When interstitial K in c-silicon (q = +1) is calculated with DFT-PBEsol, the distance from K to Si (the 4 nearest Si) is 2.57 Å, the stretching force constant between K and Si (the 4 nearest Si) is 6.2 eV/Å², the distance from K to Si (the 5th to 10th nearest Si) is 2.82 Å and the stretching force constant between K and Si (the 5th to 10th nearest Si) is 3.3 eV/Å².